Simulation summary

At the r2SCAN, from the Fermi surface level, hexagonal Ag₃Hg₂Y₃ (P6̄2m) shows an average plasma frequency of 3.49 eV.